First-principles data

We ran HSE06+SOC on FeB-type hafnium monosilicide and found that its intrinsic σ/τ along the a axis at 300 K is 110 ×10¹⁸ per Ω m s, its intrinsic σ/τ along the a axis at 600 K is 110 ×10¹⁸ per Ω m s, its intrinsic σ/τ along the a axis at 900 K is 120 ×10¹⁸ per Ω m s, its undoped electrical conductivity over relaxation time along the b axis at 300 K is 120 ×10¹⁸ per Ω m s, its undoped electrical conductivity over relaxation time along the b axis at 600 K is 120 ×10¹⁸ per Ω m s and its undoped electrical conductivity over relaxation time along the b axis at 900 K is 140 ×10¹⁸ per Ω m s.